As substituting for Sb (5-fold site) in CuTi2Sb3 (P-4m2) (1 in 12) was studied in PBEsol+DMFT, where its maximum PM-phase persistent d-shell moment equals 0.267 Bohr magnetons and its highest instantaneous on-site magnetic moment of the d electrons equals 1.666 Bohr magnetons.

Mg2CrMn3S8 (R-3m) was studied in PBEsol+DMFT, where its maximum PM-phase persistent d-shell moment equals 3.866 Bohr magnetons and its highest instantaneous on-site magnetic moment of the d electrons equals 4.003 Bohr magnetons.

Within PBEsol+DMFT, a neutral indium-on-chromium antisite defect (In_Cr) in AuInCr4S8 (F-43m, #216) (calculated in a cell of 28 atoms) is found to have a maximum PM-phase persistent d-shell moment of 3.114 Bohr magnetons and a highest instantaneous on-site magnetic moment of the d electrons of 3.319 Bohr magnetons.

Nickel on the platinum site (Ni_Pt) (site 1 of 2) in D022 VPt3 (I4/mmm, #139) (site fraction 1/24) was studied in PBEsol+DMFT, where its maximum PM-phase persistent d-shell moment equals 0.722 Bohr magnetons and its highest instantaneous on-site magnetic moment of the d electrons equals 2.004 Bohr magnetons.

Within PBEsol+DMFT, a (10-10)-oriented surface of Sn2NiF6 (P-3, #147) (t_film = 20.3 Å) is found to have a maximum PM-phase persistent d-shell moment of 1.935 Bohr magnetons and a highest instantaneous on-site magnetic moment of the d electrons of 1.952 Bohr magnetons.

Within PBEsol+DMFT, gold on the cobalt site (Au_Co) (site 1 of 5) in Fe3Co5 (P3m1, #156) (dopant: Au, 20%) is found to have a maximum PM-phase persistent d-shell moment of 2.229 Bohr magnetons and a highest instantaneous on-site magnetic moment of the d electrons of 2.604 Bohr magnetons.

Within PBEsol+DMFT, Cu substituting for Te in α-TeO2 (P41212) (1 in 16) is found to have a maximum PM-phase persistent d-shell moment of 0.022 Bohr magnetons and a highest instantaneous on-site magnetic moment of the d electrons of 0.393 Bohr magnetons.

Within PBEsol+DMFT, a (001)-oriented surface of TiVGe (I4/mmm, #139) (t_film = 6.9 Å) is found to have a maximum PM-phase persistent d-shell moment of 0.272 Bohr magnetons, a highest instantaneous on-site magnetic moment of the d electrons of 1.831 Bohr magnetons and a QP mass enhancement of 1.294.

Zinc on the cobalt site (Zn_Co) (site 5 of 5) in Co5Ag3 (P3m1, #156) (dopant: Zn, 20%) was studied in PBEsol+DMFT, where its maximum PM-phase persistent d-shell moment equals 1.192 Bohr magnetons and its highest instantaneous on-site magnetic moment of the d electrons equals 1.746 Bohr magnetons.

The (001) surface of VNiGe (Pnma) (3.5 Å film) was studied in PBEsol+DMFT, where its maximum PM-phase persistent d-shell moment equals 0.796 Bohr magnetons, its highest instantaneous on-site magnetic moment of the d electrons equals 2.091 Bohr magnetons and its QP mass enhancement equals 1.729.

Within PBEsol+DMFT, the (100) surface of Ni5In (Cmmm) (3.6 Å film) is found to have a maximum PM-phase persistent d-shell moment of 0.475 Bohr magnetons, a highest instantaneous on-site magnetic moment of the d electrons of 1.025 Bohr magnetons and a QP mass enhancement of 3.098.

Within PBEsol+DMFT, Zr2Ti3CrN6 (C2/m) is found to have a maximum PM-phase persistent d-shell moment of 1.751 Bohr magnetons and a highest instantaneous on-site magnetic moment of the d electrons of 2.376 Bohr magnetons.

Within PBEsol+DMFT, a (100)-oriented surface of BaRuPF (P4/nmm, #129) (t_film = 10.2 Å) is found to have a maximum PM-phase persistent d-shell moment of 0.132 Bohr magnetons, a highest instantaneous on-site magnetic moment of the d electrons of 1.434 Bohr magnetons and a QP mass enhancement of 1.135.

Fe3Ni3Pt (I4mm) was studied in PBEsol+DMFT, where its maximum PM-phase persistent d-shell moment equals 2.486 Bohr magnetons and its highest instantaneous on-site magnetic moment of the d electrons equals 2.718 Bohr magnetons.

BaLa2PdO5 (P4/mbm, #127) was studied in PBEsol+DMFT, where its maximum PM-phase persistent d-shell moment equals 0.000 Bohr magnetons and its highest instantaneous on-site magnetic moment of the d electrons equals 0.847 Bohr magnetons.

Mn3Co (Fm-3m, #225) was studied in PBEsol+DMFT, where its maximum PM-phase persistent d-shell moment equals 2.338 Bohr magnetons and its highest instantaneous on-site magnetic moment of the d electrons equals 2.892 Bohr magnetons.

Mn2IrRh2PtAl2 (P-4m2, #115) was studied in PBEsol+DMFT, where its maximum PM-phase persistent d-shell moment equals 3.869 Bohr magnetons and its highest instantaneous on-site magnetic moment of the d electrons equals 3.985 Bohr magnetons.

Within PBEsol+DMFT, VSb2Se4 (C2/m, #12) is found to have a maximum PM-phase persistent d-shell moment of 3.008 Bohr magnetons and a highest instantaneous on-site magnetic moment of the d electrons of 3.145 Bohr magnetons.

Fe6CoPt (I4/mmm, #139) was studied in PBEsol+DMFT, where its maximum PM-phase persistent d-shell moment equals 2.277 Bohr magnetons and its highest instantaneous on-site magnetic moment of the d electrons equals 2.598 Bohr magnetons.

Within PBEsol+DMFT, FeCu3Sb4Te4 (Pm, #6) (remark: not the ground state) is found to have a maximum PM-phase persistent d-shell moment of 2.532 Bohr magnetons and a highest instantaneous on-site magnetic moment of the d electrons of 2.680 Bohr magnetons.

Within PBEsol+DMFT, YMnVSi2 (I-4m2, #119) is found to have a maximum PM-phase persistent d-shell moment of 1.890 Bohr magnetons and a highest instantaneous on-site magnetic moment of the d electrons of 2.640 Bohr magnetons.

MgYCoCu3 (R3m, #160) was studied in PBEsol+DMFT, where its maximum PM-phase persistent d-shell moment equals 0.272 Bohr magnetons, its highest instantaneous on-site magnetic moment of the d electrons equals 1.424 Bohr magnetons and its QP mass enhancement equals 1.210.

Within PBEsol+DMFT, germanium on the indium site (Ge_In) in Cu3Au-type Ni3In (dopant: Ge, 25%) is found to have a maximum PM-phase persistent d-shell moment of 0.170 Bohr magnetons and a highest instantaneous on-site magnetic moment of the d electrons of 1.001 Bohr magnetons.

Ta4Nb3N7 (P-6m2, #187) was studied in PBEsol+DMFT, where its maximum PM-phase persistent d-shell moment equals 0.046 Bohr magnetons and its highest instantaneous on-site magnetic moment of the d electrons equals 1.573 Bohr magnetons.

Within PBEsol+DMFT, Ta5VCN5 (P3m1, #156) is found to have a maximum PM-phase persistent d-shell moment of 0.065 Bohr magnetons and a highest instantaneous on-site magnetic moment of the d electrons of 1.689 Bohr magnetons.

Within PBEsol+DMFT, LiFeMoO4Cl (P2_1/m, #11) is found to have a maximum PM-phase persistent d-shell moment of 3.808 Bohr magnetons and a highest instantaneous on-site magnetic moment of the d electrons of 3.839 Bohr magnetons.

Within PBEsol+DMFT, δ-Al3Ni2 (P-3m1, #164) is found to have a maximum PM-phase persistent d-shell moment of 0.022 Bohr magnetons and a highest instantaneous on-site magnetic moment of the d electrons of 0.938 Bohr magnetons.

Vanadium on the tantalum site (site 3 of 3) in Ta3WO6 (R3, #146) (site fraction 1/12) was studied in PBEsol+DMFT, where its maximum PM-phase persistent d-shell moment equals 2.750 Bohr magnetons and its highest instantaneous on-site magnetic moment of the d electrons equals 2.888 Bohr magnetons.

Within PBEsol+DMFT, a (001)-oriented surface of HfVO4 (P2_1/c, #14) (t_film = 14.6 Å) is found to have a maximum PM-phase persistent d-shell moment of 1.954 Bohr magnetons and a highest instantaneous on-site magnetic moment of the d electrons of 2.187 Bohr magnetons.

Within PBEsol+DMFT, tin on the molybdenum site (Sn_Mo) in double perovskite Ba2YMoO6 (site fraction 1/4) is found to have a maximum PM-phase persistent d-shell moment of 0.520 Bohr magnetons and a highest instantaneous on-site magnetic moment of the d electrons of 1.589 Bohr magnetons.

Ru3OsP2O10 (C2/m) was studied in PBEsol+DMFT, where its maximum PM-phase persistent d-shell moment equals 0.108 Bohr magnetons, its highest instantaneous on-site magnetic moment of the d electrons equals 1.052 Bohr magnetons and its QP mass enhancement equals 1.048.

A (100)-oriented surface of SrFeCoSi2 (I-4m2, #119) (t_film = 5.9 Å) was studied in PBEsol+DMFT, where its maximum PM-phase persistent d-shell moment equals 1.581 Bohr magnetons and its highest instantaneous on-site magnetic moment of the d electrons equals 2.109 Bohr magnetons.